Calculated properties

Compound, Case, Method, Remark, Total ionisation cross section σ_ion for 50 eV electrons [Å²], Total ionisation cross section σ_ion for 70 eV electrons [Å²], Total ionisation cross section σ_ion for 100 eV electrons [Å²], Total ionisation cross section σ_ion for 200 eV electrons [Å²], Total ionisation cross section σ_ion for 500 eV electrons [Å²], Total ionisation cross section σ_ion for 1000 eV electrons [Å²]
gaseous ZrCp(OH)2, name: (cyclopentadienyl)dihydroxozirconium, binary-encounter-Bethe (BEB) theory on Hartree-Fock orbitals with an ωB97M-V threshold, not checked against measurements; Hartree-Fock's electronic state may differ from DFT's, 17.7, 18.9, 18.5, 14.9, 8.91, 5.44